DFT results

Formula & Case & Method & Remark & Harmonic wavenumber [cm^-1] \\
\hline
alpha-cristobalite SiO2 (101) surface carrying 4.9 × 10¹⁴ single silanols/cm² & loss peak (mostly the symmetric C-H stretch of CH3 bonded to Si) in the infrared difference spectrum (after less before, reacting groups only, field normal to the surface, 20 cm-1 line width) of the step O-SiMe3* + ZrCl4 → O-ZrCl3* + SiMe3Cl (earlier: SiMe3(NMe2) binds at O-H and loses NMe2 as HNMe2), 1.6 nm² supercell & r2SCAN+rVV10 & such values missed their lab check in r2SCAN+rVV10; the product may have lower forms & 3010 \\